1. Ti-doped monoclinic HfO2 (P21/c) with 6.25% of cation sites substituted, clamped to the polar phase's (111) plane at -2% biaxial strain, in its own lowest orientation, one quasi-random Hf30Ti2O64 cell: r2SCAN+rVV10 (remark: the monoclinic phase is strongly distorted) mean bond length around Ti 1.953 Å
2. a (001) superlattice of anatase TiO2 and ZrO2, 5 and 1 cation planes in turn, stress-free, space group C2: r2SCAN+rVV10 (remark: not checked against measurements) mean bond distance around Ti 1.952 Å, min. Ti bond length 1.898 Å, effective coordination number (ECN) of titanium 6, largest Ti displacement magnitude u_max from ideal positions 0.19 Å, mean bond distance around Zr 2.050 Å, min. Zr bond length 2.009 Å